## trigonal Zr6CN5 [P-3m1]
PET-MAD-S 1.6 (machine-learned potential) results
formation energy: -1.85 eV per atom

## trigonal CoRu2Si6 [P-3m1]
SevenNet-l3i5 (machine-learned potential) results
formation energy: -0.41 eV per atom

## TaWSSe3 [P3m1]
DFT-LDA results
remark: doubtful: it includes the strain energy of another functional's geometry
formation energy: -0.81 eV per atom

## trigonal BeZn3S4 [P3m1]
PET-MAD-S 1.6+D3(BJ) (machine-learned potential) results
formation energy: -1.08 eV per atom

## orthorhombic HfSn3O8 [Immm]
SevenNet-l3i5+D3(BJ) (machine-learned potential) results
formation energy: -2.21 eV per atom

## orthorhombic SrSnO2 [Cmc21]
rVV10 results
formation energy: -2.15 eV per atom

## orthorhombic GaAlNSb [Pmm2]
PET-MAD-S 1.6 (machine-learned potential) results
formation energy: -0.23 eV per atom

## rhombohedral Nb4Te3 [R-3m]
optB88-vdW results
formation energy: 0.13 eV per atom

## monoclinic Hf2VC3 [P21/m]
DFT (PBEsol) results
formation energy: -0.74 eV per atom

## monoclinic ordered Hf0.75Ti0.25O2 [P2/m]
MACE-MPA-0 (machine-learned potential) results
formation energy: -3.56 eV per atom

## 2H-copper aluminum oxide [P63/mmc]
DFT (PBEsol) results
formation energy: -2.16 eV per atom

## hexagonal Hf3P2S3 [P-62m]
DFT (PBE) results
remark: doubtful: it includes the strain energy of another functional's geometry
formation energy: -1.20 eV per atom

## orthorhombic ZrNbHf2Si4 [Pmmm]
DFT (PBE) results
remark: doubtful: it includes the strain energy of another functional's geometry
formation energy: -0.45 eV per atom

## SnTeSe, 2D slab
MACE-MPA-0 (machine-learned potential) results
formation energy: -0.22 eV per atom

## hexagonal cadmium telluride [P63/mmc]
PBE+D3(BJ) results
formation energy: -0.24 eV per atom
lab value: CdTe (F-43m): formation enthalpy = -24.3 kcal/mol (298 K)

## Hg2Cd4Se5Te [P3m1]
WC results
remark: doubtful: it includes the strain energy of another functional's geometry
formation energy: -0.42 eV per atom

## rhombohedral CdHfBr6 [R3]
PBE+D3(BJ) results
formation energy: -1.42 eV per atom

## tetragonal Ag2AlGaSe4 [I-4]
PET-OMAD-S+D3(BJ) (machine-learned potential) results
formation energy: -0.41 eV per atom

## PdSiC [F-43m]
DFT (PBEsol) results
formation energy: 1.09 eV per atom

## 6H-SiC [P63mc], started as P63mc (form 2)
r2SCAN meta-GGA results
formation energy: -0.36 eV per atom
lab value: formation enthalpy = -65.2 kJ/mol (6H, 298 K)

## tetragonal Ni6CuAl [P4/mmm]
r2SCAN meta-GGA results
remark: doubtful: it includes the strain energy of another functional's geometry
formation energy: -0.18 eV per atom

## triclinic H12CuPbN2O6 [P-1]
PBEsol+D3 results
remark: doubtful: it includes the strain energy of another functional's geometry
formation energy: -0.82 eV per atom

## cubic Cu2NiSb [Fm-3m]
r²SCAN+rVV10 results
formation energy: 0.18 eV per atom

## TaMoSe4 [P-6m2]
DFT-LDA results
remark: doubtful: it includes the strain energy of another functional's geometry
formation energy: -0.76 eV per atom

## monoclinic IrNi3Si4 [Pm]
DFT (PBE) results
formation energy: -0.55 eV per atom

## trigonal TaW2MoS8 [P3m1]
r2SCAN meta-GGA results
remark: doubtful: it includes the strain energy of another functional's geometry
formation energy: -1.01 eV per atom

## orthorhombic BaSrZr2O6 [Cmcm]
r2SCAN meta-GGA results
formation energy: -3.64 eV per atom

## orthorhombic Pb2TiVSe6 [Pmm2]
DFT-LDA results
formation energy: -0.52 eV per atom

## monoclinic NbHfGa6 [C2/m]
DFT (PBEsol) results
formation energy: -0.41 eV per atom

## monoclinic HgZnGaBi2 [P2/m]
PET-OMat-S (machine-learned potential) results
formation energy: 0.18 eV per atom

## Ti2Si4C5 [R-3m]
r2SCAN meta-GGA results
remark: doubtful: it includes the strain energy of another functional's geometry
formation energy: -0.32 eV per atom

## monoclinic silver orthovanadate
PBE+U results
formation energy: -1.25 eV per atom